{"formula": "La₈P₃Se₅", "sg": "No. 166", "case": "Se_P (q = 0) center, 32 atoms per supercell, pure elements as reference", "xc": "r2SCAN meta-GGA", "ΔEf [eV]": -0.59}
{"formula": "MgZrGa6", "sg": "P4/mmm", "case": "neutral Zr vacancy, 32-atom cell, from the pure elements", "xc": "PET-MAD-S 1.6 (machine-learned potential)", "ΔEf [eV]": 2.59}
{"formula": "AgAl", "sg": "No. 11", "case": "Neᵢ (q = 0) center, 32-atom supercell, Ag-rich conditions", "xc": "DFT (PBEsol)", "ΔEf [eV]": 4.21}
{"formula": "ScGaN2", "sg": "R-3m", "case": "neutral Sc vacancy, 28-atom cell, from the pure elements", "xc": "DFT (PBEsol)", "remark": "doubtful", "ΔEf [eV]": 8.59}
{"formula": "La₈Ge₅Sb", "sg": "No. 82", "case": "Sb_Ge (q = 0) center (site 2 of 2), 28 atoms per supercell, pure elements as reference", "xc": "DFT (PBEsol)", "ΔEf [eV]": -0.71}
{"formula": "Nb2Te3", "sg": "P21/m", "case": "neutral Te vacancy (5-fold site), 30-atom cell, Te-rich", "xc": "r2SCAN meta-GGA", "ΔEf [eV]": 2.85}
{"formula": "Mg₂HgZnS₄", "sg": "No. 156", "case": "Fᵢ (q = 0) center, 32 atoms per supercell, pure elements as reference", "xc": "r2SCAN meta-GGA", "ΔEf [eV]": -2.13}
{"formula": "ZrMnRh2", "sg": "P4/mmm", "case": "neutral Rh-on-Mn antisite, 32-atom cell, from the pure elements", "xc": "MACE-MPA-0 (machine-learned potential)", "remark": "not the ground state", "ΔEf [eV]": 0.00}
{"formula": "BeGaAlTe4", "sg": "I-4", "case": "neutral Ga-on-Al antisite, 35-atom cell, from the pure elements", "xc": "DFT (PBEsol)", "ΔEf [eV]": 0.25}
{"formula": "In₂Al₂N₃P", "sg": "No. 6", "case": "V_N (q = 0) center (site 1 of 3), 32 atoms per supercell, pure elements as reference", "xc": "r²SCAN+SOC", "remark": "doubtful: it includes the strain energy of another functional's geometry", "ΔEf [eV]": 1.36}
{"formula": "CdHgSSe", "sg": "No. 8", "case": "V_S (q = 0) center (site 4 of 4), 32 atoms per supercell, pure elements as reference", "xc": "PET-OMAD-S (machine-learned potential)", "ΔEf [eV]": 1.76}
{"formula": "cubic magnesium germanide", "case": "Cuᵢ (q = 0) center, 24-atom supercell, Ge-rich conditions", "xc": "DFT (PBEsol)", "ΔEf [eV]": 0.76}
{"formula": "SrGaSi", "sg": "No. 109", "case": "Cᵢ (q = 0) center, 30 atoms per supercell, pure elements as reference", "xc": "r²SCAN+D3(BJ)-ATM", "remark": "doubtful: it includes the strain energy of another functional's geometry", "ΔEf [eV]": 1.68}
{"formula": "InAlAsSb", "sg": "Cm", "case": "neutral Sb vacancy (site 1 of 4), 32-atom cell, from the pure elements", "xc": "r2SCAN meta-GGA", "ΔEf [eV]": 3.08}
{"formula": "Y₆ZnTe₃S₂", "sg": "No. 12", "case": "Teᵢ (q = 0) center, 36 atoms per supercell, pure elements as reference", "xc": "r²SCAN+rVV10+SOC", "remark": "doubtful: it includes the strain energy of another functional's geometry", "ΔEf [eV]": 1.08}
{"formula": "K₂SnSe₃", "sg": "No. 2", "case": "V_K (q = 0) center (6-fold site), 36 atoms per supercell, pure elements as reference", "xc": "DFT-LDA", "remark": "doubtful: it includes the strain energy of another functional's geometry", "ΔEf [eV]": 3.62}
{"formula": "ScIn6GaN8", "sg": "Pm", "case": "neutral N interstitial, 32-atom cell, from the pure elements", "xc": "r2SCAN meta-GGA", "ΔEf [eV]": 1.83}
{"formula": "MgTi₄O₈", "sg": "No. 119", "case": "Tiᵢ (q = 0) center, 26 atoms per supercell, pure elements as reference", "xc": "HSE06 hybrid DFT", "remark": "doubtful: it includes the strain energy of another functional's geometry", "ΔEf [eV]": -0.81}
{"formula": "HfPd₃", "sg": "No. 221", "case": "Pd_Hf (q = 0) center, 32-atom supercell, Hf-rich conditions", "xc": "MS-PBEl", "remark": "doubtful: it includes the strain energy of another functional's geometry", "ΔEf [eV]": 4.26}
{"formula": "Ba₂Pd₆BSb", "sg": "No. 12", "case": "B_Pd (q = 0) center, 30 atoms per supercell, pure elements as reference", "xc": "DFT (PBEsol)", "ΔEf [eV]": 1.60}
{"formula": "Au₃Ag", "sg": "No. 25", "case": "V_Ag (q = 0) center, 32-atom supercell, Ag-rich conditions", "xc": "WC", "remark": "doubtful: it includes the strain energy of another functional's geometry", "ΔEf [eV]": 1.31}
{"formula": "MgRh6SiAs3", "sg": "P-6m2", "case": "neutral Si-on-As antisite, 33-atom cell, from the pure elements", "xc": "HSE06 hybrid DFT", "remark": "doubtful: it includes the strain energy of another functional's geometry", "ΔEf [eV]": -0.60}
{"formula": "FeRh₄ZnIn₂", "sg": "No. 123", "case": "V_In (q = 0) center (site 1 of 2), 32 atoms per supercell, pure elements as reference", "xc": "DFT (PBEsol)", "ΔEf [eV]": 3.17}
{"formula": "La₄RuGa₂", "sg": "No. 1", "case": "Ru_La (q = 0) center (site 4 of 8), 28 atoms per supercell, pure elements as reference", "xc": "DFT (PBEsol)", "remark": "doubtful: a reported test of magnetic order or of stability may not show what is said of it", "ΔEf [eV]": 1.58}